Calculated properties

PBE run on Al4P3As (R3m), -2% uniaxial strain along [1-100] finished: CBM effective mass = 0.34 mₑ
PBEsol run on Al5P3As2 (R3m) finished: CBM effective mass = 0.32 mₑ
r2SCAN+D3(BJ)-ATM run on Sr2HfSnO6 (Fm-3m) finished: CBM effective mass = 0.36 mₑ
PBEsol run on MnGa2O4 (Fd-3m) finished: CBM effective mass = 0.25 mₑ
r2SCAN run on monoclinic Al5PAs2Sb2 (Cm), +1.2% uniaxial strain along [001] (remark: doubtful) finished: CBM effective mass = 0.36 mₑ
r2SCAN+rVV10 run on monoclinic TiGe3O8 (C2/m) finished: CBM effective mass = 1.36 mₑ
PBE+D3(BJ) run on monoclinic W4Se5Te3 (Cm), +1.5% uniaxial strain along [001], other dimensions held finished: CBM effective mass = 0.47 mₑ
PBEsol run on rhombohedral PbSi5N8 (R-3m) finished: CBM effective mass = 0.29 mₑ
r2SCAN run on BaSrZr2O6 (Imm2) finished: CBM effective mass = 0.66 mₑ
TPSS run on rhombohedral AgAu3O2 (R-3m) finished: CBM effective mass = 0.80 mₑ
r2SCAN run on orthorhombic Ba2TiPbO6 (Amm2) finished: CBM effective mass = 0.48 mₑ
PW91 run on rutile titanium(IV) oxide (P42/mnm), +1.5% shear strain between [100] and [001] (remark: doubtful) finished: CBM effective mass = 0.82 mₑ; vs experiment: unstrained TiO2 (anatase, I41/amd): electron mass = 1 m_e (approximate)
PBE run on orthorhombic HfZr2SiO8 (Pmm2) finished: CBM effective mass = 0.41 mₑ
LDA run on Cs3YBr6 (Fm-3m) finished: CBM effective mass = 0.34 mₑ
vdW-DF-cx run on rhombohedral Cd2I3Cl (R-3m), -0.8% biaxial strain in the (0001) plane finished: CBM effective mass = 0.41 mₑ
LDA run on cubic Cs2NaAlF6 (Fm-3m), on the lattice of Cs2NaFeF6 finished: CBM effective mass = 0.45 mₑ
PBE run on monoclinic Y2GeSiO7 (Cm), -0.5% biaxial strain in the (010) plane finished: CBM effective mass = 0.49 mₑ
PBE run on hexagonal tungstic oxide (P6/mmm), -0.5% uniaxial strain along [11-20] finished: CBM effective mass = 0.26 mₑ; vs experiment: unstrained WO3 (P21/c): electron mass = 0.9 m_e (298 K, approximate value)
LDA run on monoclinic Pb3SnTi2O9 (Cm), +1% uniaxial strain along [010] (remark: doubtful: the cell may not be fully relaxed) finished: CBM effective mass = 1.22 mₑ
PBE run on CsRbBr8 (Pc) (remark: doubtful) finished: CBM effective mass = 4.58 mₑ
PBEsol run on rhombohedral LuSbO3 (R-3) finished: CBM effective mass = 0.61 mₑ
PBE run on cubic double perovskite Sr2ZnMoO6, -3% biaxial strain in the (110) plane, other dimensions held (remark: doubtful) finished: CBM effective mass = 1.57 mₑ
PBEsol run on orthorhombic Pb4Ge2Se4TeS (Amm2), on the lattice of Pb4Sn2Se4TeS finished: CBM effective mass = 1.47 mₑ
r2SCAN+rVV10 run on rhombohedral Mg2TiSiO6 (R3) finished: CBM effective mass = 2.45 mₑ